N substituting for O (2-fold site) in KLiSO4 (P63) (1 in 24) was studied in r2SCAN, where its ΔE_sub equals 5.34 eV.
The point defect Cd_Au (next to 7 Al) in Al6Au3Co (P3m1) (1 in 12) was studied in BEEF-vdW, where its ΔE_sub equals 1.94 eV.
Within PBEsol, the point defect Ni_Cu in Cu2YO4 (C2/c) (1 in 8) (remark: doubtful: it relaxed to a cell whose proportions differ from the given one's by over 8%) is found to have a ΔE_sub of -0.70 eV.
Within HSE06, the point defect Zn_Ge in Pt3La3Ge (P-1) (1 in 4) is found to have a ΔE_sub of 0.47 eV.
The point defect Ni_Pd (site 1 of 7) in Pd13Mo3 (Amm2) (1 in 26) was studied in MACE-MPA-0 (machine-learned potential), where its ΔE_sub equals 0.29 eV.
The point defect In_Mo (next to 2 Mo, 5 Se and 1 Te) in Mo2Se3Te (Pm) (1 in 8) was studied in LDA (remark: doubtful: it includes the strain energy of another functional's geometry), where its ΔE_sub equals 1.83 eV.
Within BEEF-vdW, the point defect Ge_Ga in GaCuPd2Sc4 (R-3m) (1 in 4) (remark: doubtful: it includes the strain energy of another functional's geometry) is found to have a ΔE_sub of -0.23 eV.
The point defect Pt_Ir (13-fold site) in Ir6MnTi5 (Immm) (1 in 12) was studied in PBEsol, where its ΔE_sub equals -0.10 eV.
The point defect Zn_Si in pyrite-type SiN2 (1 in 16) was studied in PBEsol (remark: doubtful), where its ΔE_sub equals 5.55 eV.
Within LDA, Pb substituting for Cr in CrGaSe3 (Cc) (1 in 6) (remark: doubtful: it includes the strain energy of another functional's geometry) is found to have a ΔE_sub of 0.85 eV.
Within MACE-MPA-0 (machine-learned potential), Cu substituting for Zn in Sc2ZnAl3 (P63/mmc) (1 in 6) is found to have a ΔE_sub of -0.19 eV.
Sb substituting for Se (6-fold site) in CsCuZrSe3 (Cmcm) (1 in 18) was studied in HSE06 (remark: doubtful: it includes the strain energy of another functional's geometry), where its ΔE_sub equals 2.90 eV.
Within SevenNet-0 (machine-learned potential), the point defect Pb_In in InPdCa2 (P4/mmm) (1 in 8) (remark: doubtful: it relaxed to a cell whose proportions differ from the given one's by over 8%) is found to have a ΔE_sub of -0.02 eV.
Within PET-OMat-S+D3(BJ) (machine-learned potential), the point defect Zn_Cu in HfInCuSe4 (Imma) (1 in 4) is found to have a ΔE_sub of -0.57 eV.
The point defect W_Nb in MoNb2Zr3N6 (P-6m2) (1 in 8) was studied in PBEsol, where its ΔE_sub equals 2.03 eV.
Within OFR2, the point defect Hf_Mo in MoTiNb2C4 (I-4m2) (1 in 4) (remark: doubtful: it includes the strain energy of another functional's geometry) is found to have a ΔE_sub of -2.41 eV.
Within r2SCAN, the point defect B_Si in gittinsite (ZrCaSi2O7) (1 in 6) is found to have a ΔE_sub of 4.38 eV.
Within r2SCAN, Cd substituting for Ti (7-fold site) in Ti3B4 (C2/m) (1 in 15) is found to have a ΔE_sub of 3.91 eV.
The point defect I_Te (next to 2 Cd and 2 Mg) in Cd2MgSTe2 (Cm) (1 in 12) was studied in PBEsol, where its ΔE_sub equals 0.46 eV.
Within r2SCAN+rVV10, Nb substituting for V (site 1 of 2) in V5RuGa2 (P-4m2) (1 in 20) is found to have a ΔE_sub of 0.37 eV.
The point defect Ga_Ge (4-fold site) in SnPd4Ca2Ge3 (C222) (1 in 9) was studied in optB86b-vdW (remark: doubtful: it includes the strain energy of another functional's geometry), where its ΔE_sub equals -0.27 eV.
Within PET-OMAD-S (machine-learned potential), the point defect Ti_Zr (site 1 of 2) in Zr4C2TeSe (P-6m2) (1 in 16) is found to have a ΔE_sub of 0.63 eV.
Within MACE-MPA-0+D3(BJ) (machine-learned potential), the point defect I_Te in Sb2Se2Te (R3m) (1 in 7) is found to have a ΔE_sub of -0.48 eV.
Within WC, the point defect Y_La (next to 4 Fe and 10 Sn) in Sn7Fe2La3 (P2/m) (1 in 6) (remark: doubtful: it includes the strain energy of another functional's geometry) is found to have a ΔE_sub of 0.47 eV.
Within AM05, Cd substituting for Al in YPd2Al (P63/mmc) (1 in 8) (remark: doubtful: it includes the strain energy of another functional's geometry) is found to have a ΔE_sub of 0.96 eV.
Within LDA, the point defect Si_Cu in CuAu I (1 in 16) (remark: doubtful: it includes the strain energy of another functional's geometry) is found to have a ΔE_sub of -0.08 eV.
The point defect In_Ca (site 3 of 3) in calcium metasilicate-walstromite (1 in 6) was studied in r2SCAN, where its ΔE_sub equals 5.34 eV.
Within HSE06, the point defect Mn_Hf in tetragonal perovskite strontium hafnate (1 in 6) is found to have a ΔE_sub of 6.05 eV.
Within HSE06, the point defect Y_Sr in ZnSrSb2 (P4/nmm) (1 in 8) is found to have a ΔE_sub of 0.08 eV.
The point defect Cd_Li (site 1 of 2) in MnMgLi2F6 (R3) (1 in 8) was studied in r2SCAN (remark: doubtful), where its ΔE_sub equals 5.06 eV.
Within PBEsol, the point defect Mn_Co in ZnCo2Zr (Fm-3m) (1 in 16) is found to have a ΔE_sub of 0.99 eV.
The point defect Sb_W (site 1 of 3) in W3TaS5Se3 (P3m1) (1 in 9) was studied in rVV10, where its ΔE_sub equals 4.05 eV.